Formula; Space group; System; Functional; Calculated bandgap energy [eV]
In2ZrCl6; P-31m, trigonal; under 6 GPa pressure; r2SCAN+rVV10; 1.24
PbZnTe2; R3m, rhombohedral; biaxially strained by -2% in the (0001) plane; GW (G₀W₀@r2SCAN); 1.26
ordered Cu2Zn0.5Cd0.5SiS2Se2; P1, triclinic; ε_[010] = +1%, uniaxial; HSE06; 1.98
CF4; Cmc2_1, orthorhombic; under 3 GPa pressure; r2SCAN+D3(BJ); 10.79